Simulation summary

When tetragonal TiNbPdZn in P4mm is calculated with r2SCAN meta-GGA, the electronic density of states at the Fermi level N(E$_F$) is 0.75 per eV per atom.
When tetragonal Ti$_4$AgIn$_5$ in P4/mmm is calculated with r2SCAN meta-GGA, the electronic density of states at the Fermi level N(E$_F$) is 0.58 per eV per atom.
We ran r2SCAN+rVV10 on Y3PtTe in P21/m and found that its electronic density of states at the Fermi level N(E$_F$) is 0.65 per eV per atom.
We ran r2SCAN meta-GGA on rhombohedral Sc$_8$GeP$_3$Te$_4$ in R$\bar{3}$m and found that its electronic density of states at the Fermi level N(E$_F$) is 0.40 per eV per atom.
When Ca2NiN2 in C2/m is calculated with r2SCAN meta-GGA, the electronic density of states at the Fermi level N(E$_F$) is 0.070 per eV per atom.
We ran r2SCAN meta-GGA on LaCu2SbAs in P4/nmm and found that its electronic density of states at the Fermi level N(E$_F$) is 0.20 per eV per atom.
When rhombohedral Ag$_6$CdF$_{12}$ in R$\bar{3}$ is calculated with r2SCAN meta-GGA, the electronic density of states at the Fermi level N(E$_F$) is 0.37 per eV per atom.
When trigonal Mg$_3$RhPt$_2$ in P$\bar{3}$m1 is calculated with r2SCAN meta-GGA, the electronic density of states at the Fermi level N(E$_F$) is 0.17 per eV per atom.
We ran r2SCAN meta-GGA on AgGa8 in I4/mmm and found that its electronic density of states at the Fermi level N(E$_F$) is 0.36 per eV per atom.
We ran r2SCAN meta-GGA on tetragonal PtAu$_3$ in I4/mmm and found that its electronic density of states at the Fermi level N(E$_F$) is 0.28 per eV per atom.
When ScTiAu6 in Pmm2 is calculated with r2SCAN meta-GGA, the electronic density of states at the Fermi level N(E$_F$) is 0.34 per eV per atom.
When monoclinic La$_2$BeSiN in P2$_1$/m is calculated with r2SCAN meta-GGA, the electronic density of states at the Fermi level N(E$_F$) is 0.54 per eV per atom.